a-In-Zn-O (cation ratio In:Zn = 2:1), In atom (with a share of the trapped electrons; neighbours O at 2.21, 2.22, 2.25 and 2.36 Å; nearest metal Zn at 2.72 Å; 1.84 Å from the defect) at an O vacancy with one H 3.8 Å away (charge -1; as H on metal; the missing O was bonded to 3 In and 1 Zn; the metals nearest to the vacant site are Zn at 1.8 Å, In at 1.8 Å, In at 2.2 Å, Zn at 2.9 Å and In at 3.2 Å) by LAK ΔSCF on r2SCAN geometries (remark: not checked against measurements; a learned potential made the glass; it may ionize in a larger cell; metals trap two of the electrons, and in HSE06 such forms are almost never as stable as charge +1; without the cell's charged background, about 0.2 eV higher per unit of positive charge) → ΔE_B(In 3d) with respect to the pristine-film In average -0.21 eV
surface reaction Si(CH3)2(N(C(CH3)(NCH3))(CH3))(a) → Si(CH3)(N(C(CH3)(NCH3))(CH3))(a) + CH3(a) on Co(0001) by optB88-vdW//rev-vdW-DF2 (remark: the same calculation in rev-vdW-DF2 missed its lab check) → forward activation barrier from the adsorbed reactant 0.76 eV
AlAs (F-43m) with Ge on 3.12% of the Al sites (6.8×10²⁰ cm⁻³), periodic array of neutral dopants, at the undoped r2SCAN lattice, no spin-orbit coupling by LAK on r2SCAN geometries (remark: not checked against measurements) → calculated mean position of the majority-spin Ge s level in the band gap with respect to the valence band top 1.85 eV, calculated bottom of the majority-spin germanium s level in the gap above the valence band edge 1.61 eV, calculated majority-spin Ge s gap-level top, E − E_VBM 1.94 eV, fractional occupation of the majority-spin Ge s level within the gap 98 %, localisation on Ge of the majority-spin Ge s defect level in the gap 30 %
low-density non-crystalline InGaZnO4 (mass density 5.24 g/cm³), H atom (neighbours Zn at 1.64 Å (which has 2 O), Zn at 1.71 Å (3 O); nearest O at 2.79 and 3.03 Å) at an O vacancy holding one H (charge 0; as H on metal; the missing O was bonded to 2 Ga and 1 Zn; nearest metals Zn at 1.6 Å, Ga at 1.9 Å, Ga at 2.7 Å, Zn at 2.8 Å and Zn at 3.6 Å) by HSE06 on r2SCAN geometries (remark: not checked against measurements; a learned potential made the glass; this form is never the stable one in HSE06) → ¹H Fermi contact hyperfine coupling 69.6 MHz, smallest-magnitude eigenvalue of the ¹H hyperfine matrix 65.8 MHz, middle eigenvalue of the ¹H hyperfine matrix (ordered by magnitude) 66.8 MHz, largest-magnitude principal value of the ¹H hyperfine tensor 76.4 MHz
diamond(111), with one H on each top C atom, after replacing 13.7 H per nm² by F, 0.88 nm² cell by rev-vdW-DF2//r2SCAN+rVV10 (remark: r2SCAN+rVV10 missed its lab check on level shifts) → vacuum level offset between the modified and unmodified surfaces (modified minus unmodified), referenced to the bulk-like region of the slab 3.57 eV
4H-SiC, Pt in an interstitial position, 4H polytype, charge -1, spin 1/2, about C1 symmetry, nucleus: Si with 2 C at 1.81 to 1.85 Å, 1 Pt at 2.13 Å and 2 Si at 2.54 to 2.57 Å, with the most spin by HSE06 (remark: the isotropic part lacks core polarization) → ²⁹Si isotropic hyperfine coupling constant -333 MHz, silicon-29 dipolar hyperfine coupling constant (A∥ − A_iso)/2 -43.1 MHz
the aqueous reaction H2O + AlCl2(SbH2)(H2O) → AlCl2(OH)(H2O) + SbH3, undissociated molecules at 1 mol/L in pure water, no explicit solvent by LC-ωPBE-D3(BJ)/SMD//B3LYP-D4 (remark: checked against only a few measurements) → Gibbs free energy of reaction at 25 °C -75.9 kJ/mol
excess Zn atom in non-crystalline Y2O3, charge +2, Fermi level at mid-gap, mean over cells' lowest sites by PBEsol on r2SCAN geometries (remark: not checked against measurements; a learned potential made the glass; the glass settled further in some cells) → solution energy relative to bulk Zn -0.86 eV, incorporation energy relative to an isolated Zn atom -2.44 eV
pristine AlN (10-10) facet, Cl atom (in Cl3Ti; bonded to Ti) of the adsorbed product of the step TiCl4 → TiCl3* + Cl*, coverage 1.08 per nm² by PBEsol ΔSCF on r2SCAN+rVV10 geometries (remark: its lab check passed, but had no case like this; the product may have lower forms) → Cl 2p3/2 core ionization energy (relative to the vacuum level of the surface with no adsorbate, calibrated using one experimental peak) 203.05 eV
a-InGaZnO (In:Ga:Zn = 4:1:1), In atom (bonded to 6 O; 3.91 Å from the defect) at interstitial H (charge -1; as a hydroxyl; nearest metals Ga at 2.5 Å, Ga at 2.5 Å, In at 2.6 Å, In at 2.7 Å and In at 2.8 Å) by r2SCAN (remark: not checked against measurements; a learned potential made the glass; the structure isn't a minimum in HSE06; metals trap two of the electrons, and in HSE06 such forms are almost never as stable as charge +1; without the cell's charged background, about 0.2 eV higher per unit of positive charge; with the core hole its sign may differ) → initial-state In 1s binding energy relative to the average for indium in the defect-free film -0.02 eV, In 1s binding energy shift in the initial-state approximation, relative to the same atom without the defect 0.13 eV
aqueous cleavage of the Si-Si bond of SiF-Si at a corner of a ten-atom cage cut from silicon and capped with H, as on a (111) face (a cluster model of silicon) by HF with H3O⁺, 3 further explicit waters, etchant at 1 mol/L, its parts already together, associative path by ωB97M-V/SMD//B3LYP-D4 (remark: this method missed its lab check) → reactant complex (RC) electronic energy relative to infinitely separated reactants -27.7 kJ/mol, TS1 electronic energy relative to infinitely separated reactants (Si-F bond forming, H transferring) 10.3 kJ/mol, electronic energy change on forming the intermediate adduct from the isolated reactants 8.7 kJ/mol, ΔE_TS2 vs. isolated reactants, Si-Si scission + H transfer 59.1 kJ/mol, electronic energy change from the isolated reactants to the product complex -108.1 kJ/mol
polar o-phase (Pca21) ZrO2 (011) film with 12 layers of metal ions and vacuum on both sides, polar axis c, with 3 H2O taken up on each face and 1 × (H⁺ taken off on the positive face and H⁺ added on the negative face) per 38 Å² cell by r2SCAN+rVV10 (remark: not checked against measurements; the bare film is only metastable; some molecules are loosely bound and turn easily; sensitive to the arrangement of H) → change in ionization potential relative to the bare film (from the bulk VBM, averaged over both surfaces) -0.12 eV
AbbA CaB-stacked PtSSe/GaS heterobilayer with PtSSe on top, ordered S-Pt-Se from the bottom, sites lettered from the bottom, anions in capitals, strained to a common lattice by HSE06-D3(BJ) on r2SCAN+rVV10 geometries (remark: not checked against measurements) → Δφ (electrostatic potential in vacuum, above minus below) 699.9 mV
a-InGaZnO (In:Ga:Zn = 3:1:1), In atom (bonded to 5 O; 2.51 Å from the defect) at interstitial H (charge +1; as a hydroxyl; nearest metals In at 2.5 Å, Ga at 2.6 Å, In at 2.7 Å, In at 2.7 Å and In at 2.7 Å) by r2SCAN (remark: not checked against measurements; a learned potential made the glass; without the cell's charged background, about 0.2 eV higher per unit of positive charge; with the core hole its sign may differ) → initial-state In 1s binding energy relative to the average for indium in the defect-free film 0.39 eV, In 1s binding energy shift in the initial-state approximation, relative to the same atom without the defect 0.39 eV
thermal ALD of MoSi2 on Mo/Si-terminated tetragonal MoSi2(110) from Mo(C6H6)2, then SiCl4, then H2, doses: 10 Pa for 2 s then 100 Pa for 10 s then 100 Pa for 10 s, with 5 s purges by a mean-field microkinetic model on optB88-vdW//rev-vdW-DF2 (worse than guessing on published processes) (remark: this model missed its lab check; the model has no sink for the precursor's carbon, so any that stays limits growth; no growth of MoSi2, with solid SiC favoured; that may be false, as this functional puts deposition too far uphill) → net Mo atom uptake per ALD cycle at 200 °C 0.070 atoms/nm², net Si atom uptake per ALD cycle at 200 °C 0.14 atoms/nm²
Hf0.5Zr0.5O2 (polar orthorhombic Pca2₁) doped with Sr on 3.12% of the cation sublattice and charge-balanced by vacancies on 1.56% of O sites, (001) film at +3% biaxial strain, one quasi-random Zr16Hf15SrO63 cell, uniform polarization reversal with the polar and spacer layers swapping roles by r2SCAN+rVV10 (remark: not checked against measurements; the path passes a structure below both polar states) → transition-state energy for polarization switching, relative to the initial polar state 8.5 meV per formula unit